Calculated properties

* Al2CFe2La2 in C2/m: HSE06 computed VBM–CBM gap 0.00 eV
* AgBaO4 in P-1: r²SCAN mean atomic volume 15.8 A^3/atom
* KMgO2Rb in I4mm: r²SCAN mean atomic volume 22.4 A^3/atom
* Al3InS6 in R3, constrained to the Sc3InS6 lattice: PBEsol (remark: doubtful) ⟨ε_∞⟩ 8.502, static refractive index n(0) averaged over directions 2.916